Calculated properties

With HSEsol, we obtain for As1 Cl1 F2 in Ama2, no. 40 (remark: without LO-TO splitting) a top zone-centre optical mode of 689 cm-1. Calculations on ordered Mg₀.₂₅Cd₀.₇₅S in P-43m, no. 215 with r²SCAN+rVV10 (remark: without LO-TO splitting) yield a top zone-centre optical mode of 341 cm-1.